DFT results

At the HSE03 level, a (11-20) film of Ba2AgSi (about 9 Å thick (on the ordered crystal's own axes), with Zn for the outermost Ag) shows a calculated band gap of 0.0 eV.
At the vdW-DF3-opt2 level, SrRuRhP2 in I-4m2, No. 119 shows a calculated band gap of 0.0 eV.
At the DD-r2SCANH level, HfTi2SiO8 in P2, No. 3 shows a calculated widest gap near the Fermi level of 4.657 eV and a calculated gap between filled and empty levels of 4.657 eV.
At the PBEsol level, ScGa2AlN4 in Pm, No. 6 shows a mean distance from Ga to its 4 nearest neighbours of 1.960 Å.
At the r²SCAN level, Pd substituting for Au in NbAu2 in P6/mmm (1 in 18) shows a lattice constant a of 4.652 Å, a lattice constant c of 2.739 Å, a mean distance from the doped site to its 11 nearest neighbours of 2.848 Å and a change in volume per atom of -0.580 %.
At the HLE17 level, a neutral missing Ca atom (v_Ca) in CaNi2P2O8 in R-3, No. 148 (52-atom supercell) (remark: doubtful) shows a net spin moment of the cell of 2.019 μB and a largest spin moment on one atom of 1.645 μB.
At the BEEF-vdW level, RhTaO4 in P2/c, No. 13 shows a hole mass (harmonic mean over directions) of 1.612 m_e.
According to r²SCAN, Zr3NbAl2C2(11-20) surface in P3m1, No. 156 (8.1 Å thick) has a mean distance to the nearest neighbour of 2.305 Å, a distance between the film's outermost nuclei of 6.665 Å and a shortest distance between two atoms of 2.064 Å.